First-principles data

## Sc3HfC2Sb2 (P3m1), (11-20) surface, 8.4 Å film
HSE06 results
average DOS within approximately ±0.2 eV of the Fermi level: 0.226 states/eV per atom

## ZrPd6Bi (P4/mmm, #123), neutral antisite Pd on the Bi sublattice, 32-atom cell
r²SCAN+SOC results
average DOS within approximately ±0.4 eV of the Fermi level: 0.414 states/eV per atom

## Mo2N3 (Cm, #8), (010) slab, 12.8 Å film
HSE06 results
remark: doubtful: the gap is so narrow that the bands may be crossed or inverted
calculated energy gap: 0.14 eV

## VNi2Zn (P4/mmm, #123)
r2SCAN results
length of lattice vector a: 2.567 Å
c: 7.030 Å

## W2Sn2Te3S5 (P1, #1)
rVV10 results
remark: doubtful: the cells may differ in a second way, such as a distortion that only some of them made, so their differences needn't come from the stated change
crystallographic density D_x: 6.142 g/cm3

## NiSb2O6 (P42/mnm), (100) surface, 9.3 Å film
HSE06 results
surface formation energy: 1.34 J m-2

## Ga2BAs2Sb (Imm2, #44), (100) slab, 7.8 Å film
r2SCAN results
surface formation energy: 0.73 J m-2

## Ca2MgAg3 (P-3m1, #164)
PET-OMAD-S (machine-learned potential) results
E_form: -0.25 eV/atom